Simulation summary

Within DFT (r2SCAN), fluorite-type LuH2 is found to have an unscreened Drude ħω_p of 5.28 eV, a ħω of the lowest plasmon of 1.82 eV, an interband absorption onset energy of 2.37 eV, an energy width of the transparent range above the plasmon of 0.55 eV, a solar energy absorption of an opaque layer of 44 % and a VLT (10 nm film) of 87 %. Within DFT (r2SCAN), La2PdAl (R3m) is found to have an unscreened Drude ħω_p of 3.68 eV, a minimum unscreened ħω_p over polarizations of 3.31 eV, a ħω of the lowest plasmon of 10.87 eV, a Q_LSP (−ε′/ε″) at 633 nm of 0.24, a solar energy absorption of an opaque layer of 40 % and a VLT (10 nm film) of 25 %. Within DFT (r2SCAN), YCu2Zn10 (Fmmm) is found to have an unscreened Drude ħω_p of 5.47 eV, a minimum unscreened ħω_p over polarizations of 4.95 eV, a ħω of the lowest plasmon of 12.54 eV, a Q_LSP (−ε′/ε″) at 633 nm of 0.29, a solar energy absorption of an opaque layer of 31 % and a VLT (10 nm film) of 19 %. Zr3Ti (Pmmn) was studied in DFT (r2SCAN), where its unscreened Drude ħω_p equals 3.32 eV, its minimum unscreened ħω_p over polarizations equals 3.21 eV, its ħω of the lowest plasmon equals 9.48 eV, its Q_LSP (−ε′/ε″) at 633 nm equals 0.05, its solar energy absorption of an opaque layer equals 37 % and its VLT (10 nm film) equals 15 %. Within DFT (r2SCAN), Ti4AuSi4 (C2/m) is found to have an unscreened Drude ħω_p of 2.76 eV, a minimum unscreened ħω_p over polarizations of 2.54 eV, a ħω of the lowest plasmon of 18.10 eV, a solar energy absorption of an opaque layer of 46 %, a VLT (10 nm film) of 26 % and a width of the hyperbolic region of 0.00 eV. Within DFT (r2SCAN), Sr3Pd2Ga3 (Cmcm) is found to have an unscreened Drude ħω_p of 3.21 eV, a minimum unscreened ħω_p over polarizations of 1.62 eV, a ħω of the lowest plasmon of 11.17 eV, a Q_LSP (−ε′/ε″) at 633 nm of 0.53, a solar energy absorption of an opaque layer of 36 % and a VLT (10 nm film) of 39 %. Sr3GaAlSi2 (Imm2) was studied in DFT (r2SCAN), where its unscreened Drude ħω_p equals 2.39 eV, its minimum unscreened ħω_p over polarizations equals 0.85 eV, its ħω of the lowest plasmon equals 0.73 eV, its interband absorption onset energy equals 0.66 eV, its energy width of the transparent range above the plasmon equals 0.00 eV and its solar energy absorption of an opaque layer equals 60 %. Within DFT (r2SCAN), ScWFe4 (F-43m) is found to have an unscreened Drude ħω_p of 3.26 eV, a ħω of the lowest plasmon of 16.92 eV, a Q_LSP (−ε′/ε″) at 633 nm of 0.01, a solar energy absorption of an opaque layer of 40 %, a VLT (10 nm film) of 14 % and an interband ε2 averaged over 800–2500 nm of 33. Th3AgC (Cmcm) was studied in DFT (r2SCAN), where its unscreened Drude ħω_p equals 3.35 eV, its minimum unscreened ħω_p over polarizations equals 2.99 eV, its ħω of the lowest plasmon equals 13.28 eV, its Q_LSP (−ε′/ε″) at 633 nm equals 0.48, its solar energy absorption of an opaque layer equals 35 % and its VLT (10 nm film) equals 24 %. Within DFT (r2SCAN), Sr4Ag2N (I4/mmm) is found to have an unscreened Drude ħω_p of 2.73 eV, a minimum unscreened ħω_p over polarizations of 2.50 eV, a ħω of the lowest plasmon of 2.35 eV, an energy width of the transparent range above the plasmon of 0.00 eV, a solar energy absorption of an opaque layer of 53 % and a VLT (10 nm film) of 56 %. MnFeGa (I4mm) was studied in DFT (r2SCAN), where its unscreened Drude ħω_p equals 5.92 eV, its minimum unscreened ħω_p over polarizations equals 5.86 eV, its ħω of the lowest plasmon equals 16.93 eV, its solar energy absorption of an opaque layer equals 42 %, its VLT (10 nm film) equals 28 % and its width of the hyperbolic region equals 0.00 eV. Within DFT (r2SCAN), Ca2Au3Sn (Pmm2) is found to have an unscreened Drude ħω_p of 4.96 eV, a minimum unscreened ħω_p over polarizations of 4.65 eV, a ħω of the lowest plasmon of 10.81 eV, a solar energy absorption of an opaque layer of 38 %, a VLT (10 nm film) of 33 % and a width of the hyperbolic region of 0.00 eV. Within DFT (r2SCAN), Sc3FeC4 (Immm) is found to have an unscreened Drude ħω_p of 2.16 eV, a ħω of the lowest plasmon of 21.62 eV, a solar energy absorption of an opaque layer of 55 %, a VLT (10 nm film) of 33 % and an interband ε2 averaged over 800–2500 nm of 21. Ba5La3Se8 (R-3m) was studied in r²SCAN+rVV10, where its unscreened Drude ħω_p equals 3.42 eV, its ħω of the lowest plasmon equals 1.42 eV, its energy width of the transparent range above the plasmon equals 0.00 eV, its solar energy absorption of an opaque layer equals 68 %, its VLT (10 nm film) equals 92 % and its width of the hyperbolic region equals 0.00 eV. Mg3TaIr4 (P4/mmm) was studied in DFT (r2SCAN), where its unscreened Drude ħω_p equals 5.25 eV, its minimum unscreened ħω_p over polarizations equals 4.88 eV, its ħω of the lowest plasmon equals 17.24 eV, its solar energy absorption of an opaque layer equals 44 %, its VLT (10 nm film) equals 19 % and its width of the hyperbolic region equals 0.00 eV. MnGa4 (Im-3m) was studied in DFT (r2SCAN), where its unscreened Drude ħω_p equals 4.11 eV, its ħω of the lowest plasmon equals 14.73 eV, its solar energy absorption of an opaque layer equals 49 %, its VLT (10 nm film) equals 16 % and its interband ε2 averaged over 800–2500 nm equals 9.6.